Simulation summary

[GGA-PBE] Nb4WC2N3 in P-6m2: atomic volume = 11 Å³ per atom
[PBEsol+D3] zinc-blende SiC, +1.5% (001) biaxial strain: lowest optical phonon frequency at Γ (imaginary shown as negative) = 792.2 1/cm
[GGA-PBEsol] AuAg in Pm-3m: density of states within about 0.2 eV of the Fermi energy = 0.296 states/eV per atom
[PET-MAD-S 1.6 (machine-learned potential)] SrZrPt4 in F-43m, +1.5% biaxial strain in the (110) plane: E_strained − E_unstrained = -0.596 meV/atom, average in-plane normal stress (+ tensile, − compressive) = 0.748 GPa